Calculated properties

* MgNi₂O₄ (No. 88), at a temperature of 600 K: r2SCAN+U lattice thermal conductivity (κl) along [100] 9.6 W m⁻¹ K⁻¹, b-axis lattice thermal conductivity 9.6 W m⁻¹ K⁻¹, κL along c 11 W m⁻¹ K⁻¹
* CsGd₂Ag₃Se₅ (No. 63), at a temperature of 300 K: r2SCAN+rVV10 lattice thermal conductivity (κl) along [100] 1.3 W m⁻¹ K⁻¹, b-axis lattice thermal conductivity 0.72 W m⁻¹ K⁻¹, κL along c 0.94 W m⁻¹ K⁻¹
* Sc₃Te₂S₂ (No. 12), at a temperature of 600 K: r2SCAN (remark: metallic, and in good metals electrons carry most of the heat; the lattice part leaves out scattering by electrons, so may be too high) lattice thermal conductivity (kL) 2.9 W m⁻¹ K⁻¹, lattice thermal conductivity κ_pure of isotopically pure material 2.9 W m⁻¹ K⁻¹, phonon thermal conductivity for a grain size of 100 nm 2.2 W m⁻¹ K⁻¹, phonon thermal diffusivity 1.7 mm²/s, ρc_v 1.71 MJ/(m³ K), mode-heat-capacity-weighted average anharmonic linewidth as a percentage of frequency 3.1
* Mg₂ZnN₂ (No. 139), at a temperature of 600 K: r2SCAN lattice thermal conductivity (κl) along [100] 7.6 W m⁻¹ K⁻¹, b-axis lattice thermal conductivity 7.6 W m⁻¹ K⁻¹, κL along c 9.8 W m⁻¹ K⁻¹
* Ba2ZnGe2OS6 (P-421m), at 300 K: r2SCAN lattice thermal conductivity (kL) 2.1 W m⁻¹ K⁻¹, lattice thermal conductivity κ_pure of isotopically pure material 2.1 W m⁻¹ K⁻¹, phonon thermal conductivity for a grain size of 100 nm 1.3 W m⁻¹ K⁻¹, phonon thermal diffusivity 1.4 mm²/s, ρc_v 1.47 MJ/(m³ K), mode-heat-capacity-weighted average anharmonic linewidth as a percentage of frequency 2.3
* ZnSeF (No. 5), at a temperature of 300 K: r2SCAN lattice thermal conductivity (kL) 2.2 W m⁻¹ K⁻¹, lattice thermal conductivity κ_pure of isotopically pure material 2.2 W m⁻¹ K⁻¹, phonon thermal conductivity for a grain size of 100 nm 1.5 W m⁻¹ K⁻¹, phonon thermal diffusivity 1.2 mm²/s, ρc_v 1.79 MJ/(m³ K), mode-heat-capacity-weighted average anharmonic linewidth as a percentage of frequency 4.1
* MnSc₂S₄ (No. 12), at a temperature of 300 K: r2SCAN lattice thermal conductivity (kL) 3.5 W m⁻¹ K⁻¹, lattice thermal conductivity κ_pure of isotopically pure material 3.5 W m⁻¹ K⁻¹, phonon thermal conductivity for a grain size of 100 nm 2.6 W m⁻¹ K⁻¹, phonon thermal diffusivity 1.9 mm²/s, ρc_v 1.85 MJ/(m³ K), mode-heat-capacity-weighted average anharmonic linewidth as a percentage of frequency 2.5
* YMgAlS4 (Imma), at 300 K: r2SCAN lattice thermal conductivity (κl) along [100] 6.7 W m⁻¹ K⁻¹, b-axis lattice thermal conductivity 7.1 W m⁻¹ K⁻¹, κL along c 6.0 W m⁻¹ K⁻¹
* MnPtPaO₆ (No. 15), at a temperature of 600 K: r2SCAN lattice thermal conductivity (κl) along [100] 3.4 W m⁻¹ K⁻¹, b-axis lattice thermal conductivity 2.3 W m⁻¹ K⁻¹, κL along c 2.5 W m⁻¹ K⁻¹
* magnesium nickel hydride (No. 15), at a temperature of 300 K: r2SCAN lattice thermal conductivity (κl) along [100] 2.5 W m⁻¹ K⁻¹, b-axis lattice thermal conductivity 3.2 W m⁻¹ K⁻¹, κL along c 3.9 W m⁻¹ K⁻¹
* Sr2PdSn2O8 (C2/m), at 600 K: r2SCAN lattice thermal conductivity (kL) 5.0 W m⁻¹ K⁻¹, lattice thermal conductivity κ_pure of isotopically pure material 5.0 W m⁻¹ K⁻¹, phonon thermal conductivity for a grain size of 100 nm 3.4 W m⁻¹ K⁻¹, phonon thermal diffusivity 1.9 mm²/s, ρc_v 2.66 MJ/(m³ K), mode-heat-capacity-weighted average anharmonic linewidth as a percentage of frequency 2.5
* Cu₂NiO₃ (No. 59), at a temperature of 600 K: r2SCAN+U lattice thermal conductivity (κl) along [100] 11 W m⁻¹ K⁻¹, b-axis lattice thermal conductivity 8.9 W m⁻¹ K⁻¹, κL along c 6.5 W m⁻¹ K⁻¹
* GdRuO₄ (No. 15), at a temperature of 300 K: r2SCAN lattice thermal conductivity (κl) along [100] 8.2 W m⁻¹ K⁻¹, b-axis lattice thermal conductivity 6.4 W m⁻¹ K⁻¹, κL along c 8.6 W m⁻¹ K⁻¹
* Ba2YNbO6 (I4/m), at 300 K: r2SCAN lattice thermal conductivity (kL) 1.8 W m⁻¹ K⁻¹, lattice thermal conductivity κ_pure of isotopically pure material 1.8 W m⁻¹ K⁻¹, phonon thermal conductivity for a grain size of 100 nm 1.8 W m⁻¹ K⁻¹, phonon thermal diffusivity 0.80 mm²/s, ρc_v 2.29 MJ/(m³ K), mode-heat-capacity-weighted average anharmonic linewidth as a percentage of frequency 5.3
* Ta4Rh5Sb5 (I-4), at 300 K: r2SCAN lattice thermal conductivity (κl) along [100] 12 W m⁻¹ K⁻¹, b-axis lattice thermal conductivity 12 W m⁻¹ K⁻¹, κL along c 12 W m⁻¹ K⁻¹
* CuMnHfS₄ (No. 74), at a temperature of 300 K: r2SCAN lattice thermal conductivity (kL) 3.8 W m⁻¹ K⁻¹, lattice thermal conductivity κ_pure of isotopically pure material 3.8 W m⁻¹ K⁻¹, phonon thermal conductivity for a grain size of 100 nm 2.0 W m⁻¹ K⁻¹, phonon thermal diffusivity 1.9 mm²/s, ρc_v 1.99 MJ/(m³ K), mode-heat-capacity-weighted average anharmonic linewidth as a percentage of frequency 3.1
* BABF (No. 190), at a temperature of 300 K: r2SCAN lattice thermal conductivity (kL) 3.1 W m⁻¹ K⁻¹, lattice thermal conductivity κ_pure of isotopically pure material 3.1 W m⁻¹ K⁻¹, phonon thermal conductivity for a grain size of 100 nm 2.5 W m⁻¹ K⁻¹, phonon thermal diffusivity 1.3 mm²/s, ρc_v 2.37 MJ/(m³ K), mode-heat-capacity-weighted average anharmonic linewidth as a percentage of frequency 2.1
* ZnInAsTe (R3m), at 600 K: r2SCAN+rVV10 lattice thermal conductivity (kL) 5.4 W m⁻¹ K⁻¹, lattice thermal conductivity κ_pure of isotopically pure material 5.4 W m⁻¹ K⁻¹, phonon thermal conductivity for a grain size of 100 nm 2.9 W m⁻¹ K⁻¹, phonon thermal diffusivity 3.7 mm²/s, ρc_v 1.45 MJ/(m³ K), mode-heat-capacity-weighted average anharmonic linewidth as a percentage of frequency 3.9
* BiIn₂Se₄ (No. 74), at a temperature of 300 K: r2SCAN+rVV10 (remark: metallic, and in good metals electrons carry most of the heat; the lattice part leaves out scattering by electrons, so may be too high) lattice thermal conductivity (kL) 0.74 W m⁻¹ K⁻¹, lattice thermal conductivity κ_pure of isotopically pure material 0.74 W m⁻¹ K⁻¹, phonon thermal conductivity for a grain size of 100 nm 0.63 W m⁻¹ K⁻¹, phonon thermal diffusivity 0.53 mm²/s, ρc_v 1.39 MJ/(m³ K), mode-heat-capacity-weighted average anharmonic linewidth as a percentage of frequency 6.7
* dolomite calcium magnesium carbonate, at a temperature of 300 K: r2SCAN lattice thermal conductivity (κl) along [100] 7.7 W m⁻¹ K⁻¹, b-axis lattice thermal conductivity 7.7 W m⁻¹ K⁻¹, κL along c 6.3 W m⁻¹ K⁻¹ [expt.: thermal conductivity = 4.7 W/(m K) (dolomite, single crystal, in the basal plane, 298 K), thermal conductivity = 4.3 W/(m K) (dolomite, single crystal, along c, 298 K)]
* Ca₃Ce₂ZrN₆ (No. 12), at a temperature of 300 K: r2SCAN lattice thermal conductivity (kL) 6.2 W m⁻¹ K⁻¹, lattice thermal conductivity κ_pure of isotopically pure material 6.2 W m⁻¹ K⁻¹, phonon thermal conductivity for a grain size of 100 nm 4.1 W m⁻¹ K⁻¹, phonon thermal diffusivity 2.6 mm²/s, ρc_v 2.36 MJ/(m³ K), mode-heat-capacity-weighted average anharmonic linewidth as a percentage of frequency 3.4
* Nb₂NiSe₂S₄ (No. 12), at a temperature of 600 K: r2SCAN+rVV10 lattice thermal conductivity (kL) 7.9 W m⁻¹ K⁻¹, lattice thermal conductivity κ_pure of isotopically pure material 8.0 W m⁻¹ K⁻¹, phonon thermal conductivity for a grain size of 100 nm 5.2 W m⁻¹ K⁻¹, phonon thermal diffusivity 3.9 mm²/s, ρc_v 2.03 MJ/(m³ K), mode-heat-capacity-weighted average anharmonic linewidth as a percentage of frequency 1.6
* Ga2Te2S (Cc), at 600 K: r2SCAN+rVV10 lattice thermal conductivity (kL) 0.97 W m⁻¹ K⁻¹, lattice thermal conductivity κ_pure of isotopically pure material 0.97 W m⁻¹ K⁻¹, phonon thermal conductivity for a grain size of 100 nm 0.73 W m⁻¹ K⁻¹, phonon thermal diffusivity 0.68 mm²/s, ρc_v 1.42 MJ/(m³ K), mode-heat-capacity-weighted average anharmonic linewidth as a percentage of frequency 4.3
* Ca₃Ga₂N₄ (No. 15), at a temperature of 600 K: r2SCAN lattice thermal conductivity (kL) 2.5 W m⁻¹ K⁻¹, lattice thermal conductivity κ_pure of isotopically pure material 2.5 W m⁻¹ K⁻¹, phonon thermal conductivity for a grain size of 100 nm 2.2 W m⁻¹ K⁻¹, phonon thermal diffusivity 0.89 mm²/s, ρc_v 2.86 MJ/(m³ K), mode-heat-capacity-weighted average anharmonic linewidth as a percentage of frequency 5.3